First-principles data

gaseous Co(CO)⁺, triplet, cation of: carbonylcobalt; ωB97X-D3(BJ); internuclear separation R(Co–C) 1.911 angstrom
transition state of the gas-phase reaction CoCp(CO)2 + Si(NH2)4 → Co(NHSi(NH2)3)(CO)2 + CpH, triplet path; second reactant: a molecular model of an amino group; surface modeled: silicon nitride; ωB97X-D3(BJ) (remark: another of the model's groups binds in the highest saddle, which may lie too low); length of the breaking Co–C bond 2.58 angstrom; Mayer bond order of the breaking Co–C bond 0.36; length of the breaking H–N bond 1.46 angstrom; Mayer bond order of the breaking H–N bond 0.26; length of the forming Co–N bond 2.05 angstrom; MBO of the forming Co–N bond 0.49
the gas-phase reaction CoCp2 + SiH(NH2)3 → CoHCp + Si(NH2)3(cyclo[CHCHCHCHCH]), second reactant: a molecular model of a hydride on nitride; surface modeled: silicon nitride; ωB97X-D3(BJ); R_Co–C (reacting bond in reactant 1) 2.08 angstrom; MBO(Co–C) for the reacting bond in the first reactant 2.18; q_Hirshfeld(Co) in the first reactant 0.12 e; Si–H interatomic distance for the bond undergoing reaction in the second reactant 1.49 angstrom; Si-H Mayer BO (reacting bond, reactant 2) 0.95; Hirshfeld (stockholder) charge of silicon in the second reactant 0.42 e